Computed values

At the r2SCAN+rVV10 level, aluminum phosphorus silicon oxide glass (P/(Al+P+Si) = 0.3, Si/(Al+P+Si) = 0.07) (remark: a learned potential made the glass) shows an average BEC of Al of 2.84 e, an average BEC of O of -1.67 e, an average BEC of P of 3.51 e and an average BEC of Si of 3.20 e.

At the r2SCAN+rVV10 level, (SnO2)0.604(ZnO)0.213(In2O3)0.101(Ga2O3)0.083 glass (remark: a learned potential made the glass) shows an average BEC of Ga of 3.04 e, an average BEC of In of 3.35 e, an average BEC of O of -2.08 e, an average BEC of Sn of 4.04 e and an average BEC of Zn of 2.19 e.

At the r2SCAN+rVV10 level, amorphous Bi66Nb34 oxide (remark: a learned potential made the glass) shows an average BEC of Bi of 4.25 e, an average BEC of Nb of 5.75 e and an average BEC of O of -2.58 e.

According to r2SCAN+rVV10, amorphous Zr91Ta9 oxide (remark: a learned potential made the glass) has an average BEC of O of -2.59 e, an average BEC of Ta of 6.03 e and an average BEC of Zr of 5.25 e.